| Compound | Space group | Case | Method | Remark | Energy of formation [eV] |
|---|---|---|---|---|---|
| tetragonal PdSr₂Ba₂ | P4/mmm, #123 | neutral nitrogen interstitial, 30-atom cell, from the pure elements | PET-OMat-S (machine-learned potential) | - | -1.01 |
| orthorhombic ordered Cd₀.₆Zn₀.₄S₀.₆Se₀.₄ | Imm2, #44 | neutral lithium interstitial, 30-atom cell, from the pure elements | r2SCAN+rVV10+SOC | doubtful: it includes the strain energy of another functional's geometry | 0.13 |
| cubic InZnCaBa | F4̄3m, #216 | neutral barium antisite on the calcium site, 32-atom cell, from the pure elements | PET-OMAD-S (machine-learned potential) | - | 0.24 |
| rhombohedral InHf₂N | R3m, #160 | neutral nitrogen interstitial, 28-atom cell, from the pure elements | r2SCAN+D3(BJ)-ATM | - | 0.01 |
| tetragonal Pt₂GdGe₂ | P4/nmm, #129 | neutral platinum-site vacancy (4-fold site), 30-atom cell, from the pure elements | DFT (PBEsol) | - | 1.32 |
| In4P3Sb | P1 | neutral In vacancy (site 3 of 4), 32-atom cell, from the pure elements | DFT (r2SCAN) | - | 2.71 |
| trigonal Pt₄HfSe₉Te | P3m1, #156 | neutral platinum-site vacancy (site 2 of 4), 45-atom cell, from the pure elements | r2SCAN+D3(BJ)-ATM | doubtful: it includes the strain energy of another functional's geometry | 3.37 |
| tetragonal Fe₂BaC₂ | I4/mmm, #139 | neutral barium-site vacancy, 25-atom cell, from the pure elements | MACE-MPA-0 (machine-learned potential) | - | 0.90 |
| orthorhombic Mn₄WV₃ | Pmmm, #47 | neutral manganese antisite on the vanadium site (8-fold site), 32-atom cell, from the pure elements | DFT (r2SCAN) | doubtful | 0.69 |
| monoclinic Pb₃Mg₂S₅ | C2/m, #12 | neutral sulfur antisite on the lead site (site 2 of 2), 40-atom cell, from the pure elements | DFT (r2SCAN) | - | 2.41 |
| orthorhombic SnAlCu₁₄ | Amm2, #38 | neutral boron interstitial, 48-atom cell, from the pure elements | vdW-DF2 | doubtful: it includes the strain energy of another functional's geometry | 2.77 |
| monoclinic Al₅Cu₇Ti | C2, #5 | neutral aluminum-site vacancy (next to 6 Al, 7 Cu and 1 Ti), 26-atom cell, from the pure elements | hybrid DFT (HSE06) | doubtful: it includes the strain energy of another functional's geometry | 2.18 |
| tetragonal SnYLa₂ | P4/mmm, #123 | neutral yttrium antisite on the tin site, 32-atom cell, from the pure elements | DFT (r2SCAN) | - | 2.90 |
| monoclinic SnZr₅Sb₂ | C2/c, #15 | neutral hydrogen interstitial, 32-atom cell, from the pure elements | PET-MAD-S 1.6 (machine-learned potential) | - | -0.19 |
| cubic InNb₁₅ | Pm3̄m, #221 | neutral oxygen interstitial, 32-atom cell, In-rich | optB88-vdW | doubtful: it includes the strain energy of another functional's geometry | -3.69 |
| tetragonal ordered Mg₀.₄Cd₀.₂Zn₀.₄Se | I4̄m2, #119 | neutral selenium-site vacancy (next to 2 Cd and 2 Zn), 30-atom cell, from the pure elements | DFT (r2SCAN) | - | 3.09 |
| monoclinic ordered In₀.₅Ga₀.₅S₀.₇₅Te₀.₂₅ | Pm, #6 | neutral indium interstitial, 32-atom cell, from the pure elements | DFT (PBEsol) | doubtful: it relaxed to a cell whose proportions differ from the given one's by over 8% | 1.68 |
| orthorhombic AlMn₆V₅ | Immm, #71 | neutral manganese-site vacancy (next to 2 Al, 6 Mn and 6 V), 24-atom cell, from the pure elements | mBEEF | doubtful: it includes the strain energy of another functional's geometry | 2.39 |
| cubic V₂U | Fd3̄m, #227 | neutral uranium-site vacancy, 24-atom cell, V-rich | MACE-MPA-0 (machine-learned potential) | - | 3.55 |
| RbKPtTe2 | Imm2 | neutral Pt vacancy, 40-atom cell, from the pure elements | DFT (r2SCAN) | - | 2.17 |
| triclinic Ge₁₅C | P1, #1 | neutral germanium-site vacancy (site 11 of 15), 32-atom cell, C-rich | PET-MAD-S 1.6 (machine-learned potential) | doubtful: a label or description may not fit the structure that was computed | 2.22 |
| rhombohedral NbRb₃SeTe₃ | R3m, #160 | neutral selenium antisite on the tellurium site, 32-atom cell, from the pure elements | AM05 | doubtful: it includes the strain energy of another functional's geometry | -0.63 |
| hexagonal Ir₆WNb | P6̄m2, #187 | neutral iridium-site vacancy (site 2 of 2), 24-atom cell, from the pure elements | hybrid DFT (HSE06) | doubtful: it includes the strain energy of another functional's geometry | 3.12 |
| triclinic BiNiAsO₅ | P1̄, #2 | neutral bismuth-site vacancy, 32-atom cell, from the pure elements | r2SCAN+rVV10 | - | 5.57 |